* CoPt2Mn (P3m1, #156): PBEsol (remark: not the ground state) mean Fermi velocity 2.671 10⁵ m/s, largest spin moment on one atom 3.228 μB
* Pb2Si2CGe3 (Pm): r2SCAN formation energy 0.40 eV/atom
* SnSiO4 (P21, #4), +2% biaxial strain in the (001) plane: PBEsol (remark: doubtful) hole mass (harmonic mean over directions) 5.284 m_e
* antifluorite Li2Te (Fm-3m), at 0.5 GPa: TASK mean electron effective mass 0.34 m_e
* InTe (indium monotelluride), 2D sheet: SCAN ionization energy 5.62 eV
* HfGeSi4N8 (Pm, #6), +1.2% biaxial strain in the (001) plane: HSE06@PBE calculated band gap 4.33 eV
* VSi (Amm2, #38), -0.5% uniaxial strain along [001]: PBE density of states within about 0.2 eV of the Fermi level 0.562 states/eV per atom, mean Fermi velocity 4.343 10⁵ m/s
* trigonal GST-147, -1% biaxial strain in the (0001) plane: PBE0@PBE (remark: doubtful: the step to a band edge, which was taken from another method's bands, may not hold here) calculated band gap 0.79 eV; vs observed: GeSb4Te7 (amorphous): optical gap 0.5 eV (film, optical transmission)